Calculated properties

At the DFT (r2SCAN) level, La3Pd4Al4 (space group Immm, #71) shows a V/N of 20.7 Å3/atom.

At the r²SCAN+U level, Li5MoBr8 (space group Cmmm) shows a V/N of 23.7 Å3/atom.